compound, system, method, remark, result
"polar o-HfO2 (011) (bulk Pmn2_1, free-standing slab, 5 cation layers)", "indexed on a 3.4 × 5.1 × 3.8 Å cell, in-plane lattice relaxed, with areas as cut, bare, faces named by its polarization as cut", LDA on r2SCAN+rVV10 geometries, not checked against measurements, ΔE_bulk of the parent phase relative to the m-phase (P21/c) 101.0 meV per cation
gas-phase ligand exchange Ir(MeCp)(cod) + Al(CH3)3 → Ir(CH3)(cod) + Al(MeCp)(CH3)2, "cod: 1,5-cyclooctadiene", r2SCAN-D4//ωB97X-D3(BJ), not checked against measurements, Δ_rH(298 K) 159.8 kJ mol⁻¹